Computed values

Ag3NpI2Br6 (space group C2/m) / r2SCAN+U / magnetization M: 0.0 Bohr magnetons per atom